Calculated properties

Ni2Al3 (P-3m1, No. 164), added Si atom, kick-out configuration on an Al site; r2SCAN; distance of the Si defect from the nearest ideal Al lattice position: 0.27 Å